Calculated properties

HSE06 predicts that C15H12N2O2S (space group P21) has a calculated direct gap E_g^dir of 3.76 eV and a calculated E_g^SOC of 3.70 eV.